DFT results

With hybrid DFT (HSE06), we obtain for the (110) surface of orthorhombic BaYAgSe<sub>3</sub> (No. 63) (t<sub>film</sub> = 4.0 Å) an electron affinity of 3.1 eV. Calculations on the (11-20) surface of rhombohedral MgPb<sub>2</sub>Sn<sub>2</sub>S<sub>5</sub> (No. 160) (t<sub>film</sub> = 8.0 Å) with mBEEF yield an electron affinity of 3.1 eV.